Crystal & Space group & Case & Theory & Remark & Result \\
\hline
rhombohedral ZnInGaO4 (IGZO) & No. 160 & Ti_Zn defect, ordered model, q = +2, n_def = 1×10²⁰ cm⁻³, without phonon-carrier scattering & PBEsol (partly with r2SCAN force constants) + T-matrix and Boltzmann transport & the same calculation in r2SCAN missed its lab check on dopants that give free carriers; the defect's scattering is probably a little low; the real, disordered material conducts heat much less well & defect contribution to the mean phonon scattering rate at 0.5 THz 0.020 ns⁻¹; defect contribution to the mean phonon scattering rate at 1 THz 0.33 ns⁻¹; defect contribution to the mean phonon scattering rate at 1.5 THz 2.1 ns⁻¹; defect contribution to the mean phonon scattering rate at 2 THz 19 ns⁻¹; defect contribution to the mean phonon scattering rate at 3 THz 33 ns⁻¹; defect contribution to the mean phonon scattering rate at 4 THz 55 ns⁻¹ \\
amorphous SiO2 with 4.1 OH per nm² & - & band of the O-H stretch of hydrogen-bonded OH bonded to Si (one mode per cell) at the reacting site after the step O-H* + O-SiMe2(NMe2)* → (O)2SiMe2* + HNMe2 (earlier: SiMe2(NMe2)2 binds at O-H and loses NMe2 as HNMe2), 1.5 nm² cell & rev-vdW-DF2 & such values missed their lab check in r2SCAN+rVV10; one small patch, and a learned potential made the glass; the product may have lower forms & harmonic normal-mode frequency 3395 cm⁻¹ \\